DFT results

At the r2SCAN+rVV10 level, tetragonal Ba<sub>2</sub>IrNSe in P4/mmm, tetragonal shows a light transmittance τ<sub>v</sub> of a 10 nm layer of 67 %, a hyperbolic spectral bandwidth Δ(ħω) of 2.10 eV and a mean interband ε″ (800–2500 nm) of 0.74.
At the r²SCAN level, the 193Ir Mössbauer spectrum of IrCu6Zn10 in P-31m shows an Ir IS vs. Ir metal of -0.73 mm/s.
At the r²SCAN level, rhombohedral Ag<sub>7</sub>Zr<sub>6</sub>F<sub>31</sub> in R-3, rhombohedral shows a C11 of 142 GPa, a C12 of 80.8 GPa, a C13 of 63.5 GPa, a C33 of 114 GPa, a C44 of 23.7 GPa and a C14 of -0.9 GPa.
At the r²SCAN level, orthorhombic Ba<sub>4</sub>LaTa<sub>10</sub>O<sub>30</sub> in Imm2, orthorhombic shows a per-atom electron population of the occupied Ba(5p) states of 5.9, a centroid of the occupied Ba 5p PDOS (E<sub>F</sub> = 0) of -14.18 eV, a per-atom electron population of the occupied La(5d) states of 1.1, a centroid of the occupied La 5d PDOS (E<sub>F</sub> = 0) of -6.20 eV, a per-atom electron population of the occupied La(4f) states of 0.2 and a centroid of the occupied La 4f PDOS (E<sub>F</sub> = 0) of -4.92 eV.
According to r²SCAN, tetragonal Y<sub>2</sub>Rh<sub>2</sub>Ag in P4/mbm, tetragonal has a 450 nm reflectance of 58 %, a 550 nm reflectance of 59 %, a 633 nm reflectance of 58 % and a 650 nm reflectance of 58 %.
According to r²SCAN, LaCuAuGa2 in Imm2 has a DOS at E<sub>F</sub> with SOC of 0.55 per eV per atom.
At the r²SCAN level, triclinic AgIrO<sub>4</sub> in P-1, triclinic shows an orbital-resolved DOS at E<sub>F</sub> for Ag 4d (eV⁻¹ per Ag atom) of 0.21, an orbital-resolved DOS at E<sub>F</sub> for Ir 5d (eV⁻¹ per Ir atom) of 0.55 and an orbital-resolved DOS at E<sub>F</sub> for O 2p (eV⁻¹ per O atom) of 0.22.
At the r²SCAN level, trigonal Li<sub>2</sub>Ba<sub>3</sub>TaO<sub>6</sub> in P-3m1, trigonal shows a net magnetization of 0.07 μB per atom.
At the r2SCAN shifted to the HSE06 gap level, orthorhombic SnSbO<sub>2</sub>Br in Cmcm, orthorhombic shows a n<sub>a</sub>(589 nm) of 2.64, a refractive index along the b axis at 589 nm of 2.52 and a n<sub>c</sub>(589 nm) of 2.67.
At the r2SCAN+rVV10 level, CsK2GaSb2 in Ibam shows a Bader volume averaged over Cs sites of 44.3 Å^3, a Bader volume averaged over K sites of 25.8 Å^3, a Bader volume averaged over Ga sites of 20.4 Å^3 and a Bader volume averaged over Sb sites of 59.3 Å^3.
At the r²SCAN level, tetragonal CoNi<sub>2</sub>Cu in P4/mmm, tetragonal shows a net magnetization of 0.78 μB per atom.
At the r²SCAN level, tetragonal SrPd<sub>4</sub>As<sub>2</sub> in P4<sub>2</sub>/mnm, tetragonal shows a V/N of 17.9 Å^3/atom.